First-principles data

Crystal & System & Functional & Remark & Energy of the conduction valley at 0.33 of the way from Γ to Z relative to the band edge (undoped host) [eV] & Change on doping in the energy of the conduction valley at 0.33 of the way from Γ to Z relative to the band edge [eV] \\
\hline
Si$_{3}$Ge (P-4m2) containing 1.5×10²¹ Pb atoms/cm³ in place of 4.17% of the Si atoms & chemically ordered alloy, neutral supercell dopants, site coordinated by 2 Si + 2 Ge, host r2SCAN lattice constants, mm2 site symmetry, SOC neglected & r²SCAN & not checked against measurements; another form is close in energy, and other methods may prefer it & 0.189 & -0.023 \\